| compound | space group | case | functional | remark | result |
|---|---|---|---|---|---|
| Ba$_2$LaTi$_3$O$_9$ | Cmmm, No. 65 | neutral lanthanum vacancy ($\mathrm{V_{La}}$), La-rich | r²SCAN+U | - | unrelaxed formation energy 6.85 eV |
| ZnSe$_{0.964}$O$_{0.036}$ | P6$_3$mc, No. 186 | disordered solid solution | DFT (r2SCAN) | - | volume 22.3 Å³ per atom |
| Ba8Pt3Au | R-3m | - | r²SCAN+rVV10 | - | exfoliation energy 31.3 meV/Å²; exfoliation energy 191 meV/atom; layer states at Fermi level 0.91 per eV per atom; layer work function 2.67 eV; layer net moment 1.04 μB per formula unit |
| KNOF$_2$(001) surface | Pnma, No. 62 | top layer O, then K | DFT (r2SCAN) | - | filled surface states above valence top 0.21 eV; tensile surface stress averaged over directions 0.0 N/m |
| MnFe4B2P | I4/mcm | (101) surface, ending in half a plane of P over Fe | DFT (r2SCAN) | - | moment within spheres of topmost atoms (Fe) 2.78 μB; moment within spheres of topmost atoms (Mn) 3.29 μB |
| Y$_3$InO$_6$(21$\bar{3}$4) surface | R$\bar{3}$, No. 148 | top layer Y$_2$O$_2$, then O, from the bulk band edges | hybrid DFT (HSE06) | - | ionization energy 6.20 eV |
| Zr$_5$Pb$_3$O(10$\bar{1}$0) surface | P6$_3$/mcm, No. 193 | top layer Pb, then Zr | DFT (r2SCAN) | - | surface energy 1.31 J/m² |
| A-lanthanum oxide | - | nitrogen replacing oxygen adjacent to aluminum replacing lanthanum ($\mathrm{N_{O}}$–$\mathrm{Al_{La}}$) | hybrid DFT (HSE06) | the host may rearrange around Al_La–N_O(+7); Al_La–N_O(+7) may not be converged | net spin moment (charge +7) 0 μB |